Simulation summary

Task: estimate the r2SCAN+rVV10 result for Si₂₇.₃La₁₄.₇O₂₀.₃N₃₇.₇ glass (remark: a learned potential made the glass).
Answer: harmonic heat capacity at 500 K 0.562 kJ/(kg K) and harmonic heat capacity at 600 K 0.592 kJ/(kg K)

Q: What does r2SCAN+rVV10 give for Nb-La-O glass (cation ratio Nb:La = 68:32) (remark: a learned potential made the glass)?
A: The harmonic heat capacity at 500 K is 0.497 kJ/(kg K) and the harmonic heat capacity at 600 K is 0.514 kJ/(kg K).

Task: estimate the r2SCAN+rVV10 result for La-Si-O glass (cation ratio La:Si = 55:45) (remark: a learned potential made the glass).
Answer: harmonic heat capacity at 100 K 0.193 kJ/(kg K), harmonic heat capacity at 150 K 0.275 kJ/(kg K), harmonic heat capacity at 200 K 0.336 kJ/(kg K), harmonic heat capacity at 250 K 0.382 kJ/(kg K), harmonic heat capacity at 300 K 0.418 kJ/(kg K) and harmonic heat capacity at 400 K 0.469 kJ/(kg K)

Q: What does r2SCAN+rVV10 give for Si₀.₀₇₉C₀.₉₂₁:H glass (37 at.% H, ρ = 2.459 g/cm³) (remark: a learned potential made the glass; the glass is under strong stress)?
A: The harmonic heat capacity at 500 K is 1.46 kJ/(kg K) and the harmonic heat capacity at 600 K is 1.68 kJ/(kg K).

Task: estimate the r2SCAN+rVV10 result for indium-tin-tellurium-selenium glass (11 at.% In, 7 at.% Sn, 30 at.% Te and 52 at.% Se) (remark: a learned potential made the glass).
Answer: harmonic heat capacity at 500 K 0.246 kJ/(kg K) and harmonic heat capacity at 600 K 0.247 kJ/(kg K)

Task: estimate the r2SCAN+rVV10 result for Si-Na-K-O glass (cation ratio Si:Na:K = 50:35:15) (remark: a learned potential made the glass; the cells have voids).
Answer: harmonic heat capacity at 500 K 0.981 kJ/(kg K) and harmonic heat capacity at 600 K 1.03 kJ/(kg K)

Q: What does r2SCAN+rVV10 give for amorphous Ti71Al20Nb9 oxide (remark: a learned potential made the glass)?
A: The harmonic heat capacity at 500 K is 0.811 kJ/(kg K) and the harmonic heat capacity at 600 K is 0.844 kJ/(kg K).

Task: estimate the r2SCAN+rVV10 result for amorphous Si73Y11Al10Mg6 oxynitride with 20% N (remark: a learned potential made the glass).
Answer: harmonic heat capacity at 100 K 0.226 kJ/(kg K), harmonic heat capacity at 150 K 0.369 kJ/(kg K), harmonic heat capacity at 200 K 0.491 kJ/(kg K), harmonic heat capacity at 250 K 0.591 kJ/(kg K), harmonic heat capacity at 300 K 0.675 kJ/(kg K) and harmonic heat capacity at 400 K 0.798 kJ/(kg K)

Task: estimate the r2SCAN+rVV10 result for silver-arsenic-selenium-sulfur glass (21 at.% Ag, 34 at.% As, 23 at.% Se and 22 at.% S) (remark: a learned potential made the glass).
Answer: harmonic heat capacity at 100 K 0.234 kJ/(kg K), harmonic heat capacity at 150 K 0.279 kJ/(kg K), harmonic heat capacity at 200 K 0.301 kJ/(kg K), harmonic heat capacity at 250 K 0.314 kJ/(kg K), harmonic heat capacity at 300 K 0.321 kJ/(kg K) and harmonic heat capacity at 400 K 0.329 kJ/(kg K)

Task: estimate the r2SCAN+rVV10 result for amorphous Ge5Te75Se20 (remark: a learned potential made the glass).
Answer: harmonic heat capacity at 100 K 0.178 kJ/(kg K), harmonic heat capacity at 150 K 0.197 kJ/(kg K), harmonic heat capacity at 200 K 0.205 kJ/(kg K), harmonic heat capacity at 250 K 0.209 kJ/(kg K), harmonic heat capacity at 300 K 0.211 kJ/(kg K) and harmonic heat capacity at 400 K 0.213 kJ/(kg K)

Task: estimate the r2SCAN+rVV10 result for Al-Hf-Lu-O glass (cation ratio Al:Hf:Lu = 74:16:10) (remark: a learned potential made the glass).
Answer: harmonic heat capacity at 500 K 0.599 kJ/(kg K) and harmonic heat capacity at 600 K 0.628 kJ/(kg K)

Q: What does r2SCAN+rVV10 give for Ga-doped ZnO glass (24 cation % Ga) (remark: a learned potential made the glass)?
A: The harmonic heat capacity at 100 K is 0.234 kJ/(kg K), the harmonic heat capacity at 150 K is 0.330 kJ/(kg K), the harmonic heat capacity at 200 K is 0.403 kJ/(kg K), the harmonic heat capacity at 250 K is 0.456 kJ/(kg K), the harmonic heat capacity at 300 K is 0.495 kJ/(kg K) and the harmonic heat capacity at 400 K is 0.543 kJ/(kg K).

Q: What does r2SCAN+rVV10 give for amorphous Hf59Al30Ti11 oxide (remark: a learned potential made the glass)?
A: The harmonic heat capacity at 100 K is 0.132 kJ/(kg K), the harmonic heat capacity at 150 K is 0.204 kJ/(kg K), the harmonic heat capacity at 200 K is 0.264 kJ/(kg K), the harmonic heat capacity at 250 K is 0.311 kJ/(kg K), the harmonic heat capacity at 300 K is 0.346 kJ/(kg K) and the harmonic heat capacity at 400 K is 0.392 kJ/(kg K).

Task: estimate the r2SCAN+rVV10 result for (Hf₀.₇₇Ti₀.₂₃)O₂ glass (remark: a learned potential made the glass).
Answer: harmonic heat capacity at 500 K 0.369 kJ/(kg K) and harmonic heat capacity at 600 K 0.382 kJ/(kg K)

Q: What does r2SCAN+rVV10 give for HfScAlON glass (24.2 at.% Hf, 10.6 at.% Sc, 3 at.% Al, 48.5 at.% O and 13.7 at.% N) (remark: a learned potential made the glass)?
A: The harmonic heat capacity at 100 K is 0.128 kJ/(kg K), the harmonic heat capacity at 150 K is 0.196 kJ/(kg K), the harmonic heat capacity at 200 K is 0.249 kJ/(kg K), the harmonic heat capacity at 250 K is 0.290 kJ/(kg K), the harmonic heat capacity at 300 K is 0.319 kJ/(kg K) and the harmonic heat capacity at 400 K is 0.357 kJ/(kg K).

Q: What does r2SCAN meta-GGA give for amorphous Fe65Nb20B15 (remark: a learned potential made the glass)?
A: The harmonic heat capacity at 500 K is 0.423 kJ/(kg K) and the harmonic heat capacity at 600 K is 0.429 kJ/(kg K).